First-principles data

Q: What does HSE06 (relaxed in HSE06) give for substitutional N on the O site in amorphous In-Ga-O (In:Ga = 2:1) (O site, originally CN = 4 with r(Ga–O) = 1.92, 1.93 Å and r(In–O) = 2.12, 2.17 Å) (remark: a learned potential made the glass; not checked against measurements, and a related check on crystals missed; the RPA puts such levels lower in energy; one site in one model)?
A: The (1+/1-) defect level below the bottom of the conduction band is 0.98 eV.

Q: What does scalar-relativistic MP2 give for a pair of neutral Rb and Sr atoms in vacuum (lowest-energy state found, with respect to the isolated atoms) (remark: not checked against measurements)?
A: The interaction potential at an internuclear distance of 3.75 Å is 0.234 eV and the interaction potential at an internuclear distance of 4 Å is 0.114 eV.